Simulation summary

LC-ωPBE-D3(BJ)/SMD//B3LYP-D4 gives the wet-etch step in which HF in water breaks the Si-C bond of the SiC or SiCO model cluster Si(OH)3-CH2CH2SiH3 (3 extra explicit H2O, [etchant] = 1 M, associative pathway) (remark: this method missed its lab check) a Gibbs energy of the reactant complex relative to the separated reactants (25 °C) of 20.9 kJ/mol, a Gibbs energy of the first transition state relative to the separated reactants (Si-F forms and H transfer, 25 °C) of 74.6 kJ/mol, a Gibbs energy of the intermediate relative to the separated reactants (adduct, 25 °C) of 72.4 kJ/mol, a Gibbs energy of the second transition state relative to the separated reactants (Si-C breaks and 2 H transfers, 25 °C) of 166.9 kJ/mol and a Gibbs energy of the product complex relative to the separated reactants (25 °C) of -91.1 kJ/mol.
r²SCAN predicts that an extra Na atom in amorphous La2O3 (charge +1, mean over cells) (remark: not checked against measurements; a learned potential made the glass; a lower path may be missing) has a barrier to migrate 10 Å from its lowest site of 2.72 eV.
RPBE ΔSCF on r²SCAN+rVV10 geometries gives a Si atom (bonded to H and N, and to 2 Ni of the surface) of intact adsorbed SiH3(NEt2) on bare (110) face of NiAl (adsorbed at an areal density of 1.08/nm²) (remark: not checked against measurements) a core-level Si 2p3/2 binding-energy shift (relative to Si bonded to 3 H and N in gaseous SiH3(NEt2), after adding the adsorbate-free surface's work function) of -1.20 eV.
HISS gives amorphous Ga2O3 with one O atom replaced by F (O site, first coordination shell in the undefected structure: 3 Ga at 1.79, 1.86, 1.98 Å) (remark: a learned potential made the glass; not checked against measurements; one site in one model) a reaction energy of filling the O vacancy (negative if favourable) (from ½F2, charge 0 when empty and +1 when filled, Fermi level at the conduction band minimum) of -3.22 eV and a reaction energy of filling the O vacancy (negative if favourable) (from ½F2, charge +2 when empty and +1 when filled, Fermi level at the conduction band minimum) of -6.52 eV.
r²SCAN gives an O atom (bonded to 1 Ga and 2 Zn; 3.72 Å from the defect) at interstitial H (charge -1; as H on metal; nearest metals Zn at 1.6 Å, Zn at 1.7 Å, Zn at 3.2 Å, Zn at 3.2 Å and Zn at 3.2 Å) in Ga-Zn-O in the amorphous phase (Ga:Zn at. ratio 1:5) (remark: such values missed their lab check; a learned potential made the glass; usually not the lowest form at this charge; the sign means little, as η is near 1) a quadrupole coupling C_Q of ¹⁷O of -4.74 MHz and a field-gradient asymmetry η of 0.92.
HSE06 + one-dimensional multiphonon theory predicts that Ir on Ga's site in InGaZnO4 (space group P2/m) (with its cations ordered, net spin 0 μB at charge +2 and 1 μB at charge +1) (remark: from an extrapolated curve; other routes probably dominate; depends on where the coupling is taken; such values missed their lab check badly, and real capture can be far faster) has a direct multiphonon capture cross-section at 300 K (electron capture at charge +2) of 1.6e-16 cm², a direct multiphonon capture cross-section at 150 K (electron capture at charge +2) of 2.4e-16 cm², a direct multiphonon capture cross-section at 450 K (electron capture at charge +2) of 1.2e-16 cm², a direct multiphonon capture coefficient at 300 K (electron capture at charge +2) of 3.7e-09 cm³/s and an activation energy of the capture cross-section near 300 K (electron capture at charge +2) of -0.02 eV.
RPBE//rev-vdW-DF2 gives IrF6 adsorbed on Ir(211) (remark: the same calculation in rev-vdW-DF2 missed its lab check; some starts fell apart, so it may be short-lived) an adsorption energy (negative if bound) of -1.76 eV and a formation energy (against Ir(s), HF(g) and H2(g)) of 4.20 eV.
ωB97M-V//PBE0-D3(BJ) gives the gas-phase reaction Bi(NEtMe)3 + NH3 → Bi(NH2)(NEtMe)2 + HNEtMe (remark: not checked against measurements) a reaction enthalpy at 298 K of 4.9 kJ/mol, a Gibbs energy of reaction at 298 K and 1 bar of -7 kJ/mol, a Gibbs energy of reaction at 500 K and 1 bar of -17 kJ/mol and a Gibbs energy of reaction at 700 K and 1 bar of -27 kJ/mol.
GGA-PBEsol gives a Rh self-adatom on Rh(111) in the presence of 0.25 ML C (remark: the added element's arrangement is assumed) a distance to the nearest C atom (at the easiest hop's saddle) of 1.79 Å, a height above the clean surface's outermost atom (at the easiest hop's saddle) of 1.23 Å, a Bader charge (at the easiest hop's saddle) of 0.27 e and a magnitude of its Hirshfeld spin moment (at the easiest hop's saddle) of 0.00 μB.
ωB97M-V//ωB97X-D3(BJ) predicts that the dissociation of gas-phase PdOF⁺ into PdO⁺ and F (remark: not checked against measurements) has a dissociation energy at 0 K of 1.46 eV.
rev-vdW-DF2 predicts that adsorbed MoO2Cl on Mo(110) with preadsorbed O at 8.0 atoms/nm² (cell cross-section 1.12 nm^2) (remark: the layer rearranges into a higher form than its reference, and a lower one may exist) has a shortest bond from adsorbate Mo to surface Mo of 2.60 Å, a shortest bond from adsorbate Cl to surface Mo of 2.58 Å, a shortest bond from adsorbate O to surface Mo of 2.05 Å, a Mo-Cl bond length within the adsorbate of 2.36 Å and a longest Mo-O bond length within the adsorbate of 1.90 Å.
RPBE gives Fe on Cu's site in CuAl2 (space group I4/mcm) (remark: not checked against measurements; it's magnetic in only some functionals) a formation energy relative to that of Fe's most stable site (extreme Cu-rich limit, where a native defect costs no energy) of 0.00 eV, a formation energy relative to that of Fe's most stable site (extreme Al-rich limit, where a native defect costs no energy) of 0.00 eV and a formation energy relative to that of Fe's most stable site (chemical potentials midway between their two extremes) of 0.00 eV.
r²SCAN gives a vacancy of O next to interstitial H in alpha-Al2O3 (space group R-3c) (charge -1, C1 symmetry, local vibrational mode: the highest of 3, mainly a stretch of Al-H) (remark: rough, as the stretch pulls hard on its neighbours) an isotope shift of the harmonic wavenumber (D in place of the defect's H) of -636.0 cm-1 and a harmonic H/D wavenumber ratio (D in place of the defect's H) of 1.395.
scalar-relativistic r²SCAN predicts that the Cl + I system (two neutral atoms in free space) (in the lowest electronic state located) has a highest occupied orbital energy (1.2 Å apart) of -4.57 eV, a highest occupied orbital energy (1.3 Å apart) of -4.70 eV, a highest occupied orbital energy (1.4 Å apart) of -4.89 eV, a highest occupied orbital energy (1.5 Å apart) of -5.11 eV, a highest occupied orbital energy (1.6 Å apart) of -5.35 eV and a highest occupied orbital energy (1.8 Å apart) of -5.85 eV.
r²SCAN+rVV10 predicts that tetrakis(dimethylamido)hafnium adsorbed on a full inhibitor layer of butylphosphonic acid (bound by BuPO3H2 → PC4H10O3* + H*; 3.8 per nm²), less one molecule per cell, on bare C54-TiSi2(001) (1.57 nm² cell) (remark: not checked against measurements; the slab has a lower form) has a molecular adsorption energy (negative if bound) of -0.91 eV.
r²SCAN+rVV10 predicts that single In atom on a pristine graphene monolayer without a substrate (at the relaxed adatom position) has a Bader charge of In of 0.71 e and a shortest In-C distance of 2.79 Å.
r²SCAN predicts that interstitial Co in hexagonal titanium diboride (space group P6/mmm, No. 191) (remark: not checked against measurements; may not be converged with the cell's size) has a solution energy (against bulk Co) of 7.19 eV.
LAK on r²SCAN geometries predicts that an O atom (bonded to 1 Ga and 2 Zn at 1.80 to 1.89 Å) in amorphous oxide with a metal composition of In:Ga:Zn = 1:1:2 (quenched structure 3, no defects) (remark: such values missed their lab check; a learned potential made the glass) has a quadrupole coupling C_Q of ¹⁷O of 4.51 MHz.
CCSD(T)//ωB97X-D3(BJ) gives the S⁺ + Ni + 2e⁻ channel in the electron ionization of gas-phase NiS (remark: not checked against measurements; some of this molecule's thresholds have a large triples correction) a thermochemical threshold energy at 0 K of 13.72 eV.
ωB97M-V//ωB97X-D3(BJ) predicts that the gas-phase dissociation ZnH(NHtBu)⁺ → ZnH + NHtBu⁺ (rearranged) (remark: not checked against measurements) has a dissociation energy at 0 K of 0.44 eV.
PBEsol on r²SCAN+rVV10 geometries gives a substrate-free Hf0.5Zr0.5O2 film 6 cation layers thick, cut parallel to the (110) plane of the tetragonal P42/nmc crystal (indexed with a = 3.6 Å, b = 3.6 Å, c = 5.2 Å, alternating Hf/Zr layers, coverage of 1 HF per 26 Å² surface cell on each side) (remark: not checked against measurements) an energy of the crystal that it was cut from relative to the bulk monoclinic (P21/c) phase of 106.6 meV per cation.
HSE06 + Boltzmann transport with a constant mean free path gives hexagonal As4Rh6Sr (space group P-6m2, No. 187) (DFT-r2SCAN optimised crystal structure) (remark: the same calculation in r2SCAN missed its lab check) an apparent carrier density from the size of the mean Hall coefficient at 295 K of 12.3 ×10²² cm⁻³ and a Hall mobility at 295 K per nm of mean free path of 0.267 cm²/(V s).
r²SCAN predicts that monoclinic (P21/c) HfO2 with Si on 6.25% of the cation sites, with the dopants filling adjacent cation planes in turn, normal to the polar phase's b axis (stress-free, Hf30Si2O64 cell) (remark: not checked against measurements) has a shortest edge of the pseudocubic cell of 5.092 Å, a middle edge of the pseudocubic cell of 5.118 Å and a longest edge of the pseudocubic cell of 5.334 Å.
r²SCAN on r²SCAN+rVV10 geometries predicts that the reaction Si-O + HCl → Si-Cl + H-O of one molecule with one Si-O bond in low-k organosilicate glass (SiCOH) with a 1:1 CH3:Si ratio (Si22C22O33H66 supercell) (at one 1.64 Å bond picked for a low transition state, with the attacked Si bonded to O at 1.62, O at 1.64, O at 1.65 and C at 1.84 Å, and the leaving O to 2 Si at an angle of 127° to the bond) (remark: the same calculation in r2SCAN+rVV10 missed its lab check on reaction energies; the glass is a bond-switching model) has a reaction energy (from the free gas and the empty glass, negative if favourable) of 0.24 eV.
r²SCAN+rVV10 predicts that As-doped wurtzite Al0.67Sc0.33N (2.08% anion substitution) (stress-free, Al32Sc16N47As SQS supercell, one configuration) has a mean Born effective charge of As (perpendicular to c) of -1.68 e and a mean Born effective charge of As (along c) of -2.62 e.
RPBE//r²SCAN+rVV10 predicts that the reaction MoF6 → MoF5* + F* on clean (0001) surface of cobalt (simulation cell cross-section 0.84 nm²) (remark: not checked against measurements; other bonds change too) has a reaction energy (from the separated reactants to the adsorbed products, with the surface annealed) of 0.18 eV.
r²SCAN gives an O atom (bonded to 3 In; 3.59 Å from the defect) at an O vacancy (charge +2; the missing O was bonded to 3 In and 1 Zn; nearest metals Zn at 2.1 Å, In at 2.2 Å, In at 2.3 Å, In at 2.3 Å and Ga at 3.4 Å) in amorphous In-Ga-Zn oxide (In:Ga:Zn = 10:1:1) (remark: such values missed their lab check; a learned potential made the glass) a quadrupole coupling C_Q of ¹⁷O of 4.78 MHz and a field-gradient asymmetry η of 0.48.
scalar-relativistic ωB97M-V predicts that a system of two uncharged Ca atoms in free space (state: lowest found, energy reference: free atoms) (remark: not checked against measurements) has an interaction energy (1.1 Å apart) of 66.30 eV, an interaction energy (1.2 Å apart) of 46.95 eV, an interaction energy (1.3 Å apart) of 33.75 eV, an interaction energy (1.4 Å apart) of 24.49 eV, an interaction energy (1.5 Å apart) of 17.95 eV and an interaction energy (1.6 Å apart) of 13.31 eV.
RPBE//r²SCAN+rVV10 gives the etch step *HfCl2 + HCl(g) → *HfCl2-Cl + H (on 1 O) (HCl splitting its H-Cl bond) on chlorinated (-111) surface of monoclinic HfO2, with 2.3 terminal and 6.9 bridging Cl per nm² (at a site where one Hf atom starts bonded to O at 1.98, O at 2.03, O at 2.06, O at 2.17, O at 2.31, Cl at 2.42, Cl at 2.73 Å, 1.31 nm² cell) (remark: not checked against measurements; an adsorbed atom ends beneath the surface; includes the strain of a crowded layer; other bonds change too) an energy of the same dissociation (from the separated reactants to its lowest product found, which may be bonded otherwise than in the equation) of 1.07 eV.
rev-vdW-DF2//r²SCAN+rVV10 predicts that an inhibitor layer of butanethiol (bound by BuSH → C4H9S* + H*) on bare Si-Co-Si-terminated CoSi2(111) surface (simulation cell cross-section 1.10 nm²) (remark: r2SCAN+rVV10 missed its lab check on layers' densities and losses) has a saturation coverage (until sites run out or further molecules gain over 1.1 eV less than the first) of 4.6 molecules per nm².
rev-vdW-DF2 gives one Ti atom replacing one Si atom 2.7 Å under the Si-terminated (011) face of IrSi (indices refer to a cell with b < a < c) (remark: this method missed its lab check on pure metals) a substitution energy (Ti taken from solid Ti, Si returned to solid Si) of -0.17 eV.
ωB97M-V without VV10//ωB97X-D3(BJ) gives gaseous SnH3Et (name: ethyltrihydridotin) a dipole moment of 0.92 D.